First-principles data

[r²SCAN] near-interface C_Si in SiO₂/4H-SiC (polar faces), 2.3 Å into the amorphous SiO2 from interface 2, the C face, (000-1), of 4H-SiC against SiO2, at a site bonded to 4 O (remark: one site in one model; includes a wider rearrangement of the stack; involves a charge that breaks a bond of the interface's own; not converged with the cell's size; the same calculation in HSE06 missed its lab check): effective U for charge state 0 = 2.65 eV, effective U for charge state -1 = -0.12 eV